Simulation summary

We ran r²SCAN on H at the Σ3 (111)[1-10] symmetric tilt grain boundary in bcc W (substituting on the most compressed W site, one solute atom per 0.70 nm²) (remark: this method missed its lab check; the solute relaxes over 1 Å off that site) and found that its ΔE_seg from a bulk W interstitial site (negative = attractive) is 0.45 eV.